| Formula | Symmetry | Theory | Cell length a [Å] | c-axis length [Å] | Density [g/cc] | Mean nearest-neighbor separation [Å] |
|---|---|---|---|---|---|---|
| La2GaAlO6 | I4/m, no. 87 | PBEsol | 5.389 | 7.721 | 6.969 | 2.022 |